{"formula": "PdBa2O4", "sg": "Cmmm, #65", "xc": "DFT-r2SCAN", "computed bandgap [eV]": 0.35}
{"formula": "Ga4NP2As", "sg": "I-42m, #121", "case": "+5.4% [110]/[001] shear strain", "xc": "DFT-r2SCAN", "computed bandgap [eV]": 0.93}
{"formula": "In3Al2P4Bi", "sg": "R3m, #160", "xc": "EV93", "remark": "doubtful: the gap is so narrow that the bands may be crossed or inverted", "computed bandgap [eV]": 0.08}
{"formula": "Rh2AlSc", "sg": "Fm-3m, #225", "case": "using the ScZrRh2 cell parameters", "xc": "DFT-PBEsol", "computed bandgap [eV]": 0.00}
{"formula": "GaFrS2", "sg": "C2/c, #15", "xc": "DFT-PBEsol", "computed bandgap [eV]": 2.92}
{"formula": "Au3Rb2CsSb2", "sg": "R-3m, #166", "xc": "DFT-HSE06", "computed bandgap [eV]": 1.61}
{"formula": "Al3InPSb3", "sg": "R3m, #160", "xc": "DFT-r2SCAN", "computed bandgap [eV]": 0.67}
{"formula": "C2F6O3", "sg": "P-1", "xc": "HSE06+D3(BJ)", "computed bandgap [eV]": 7.79}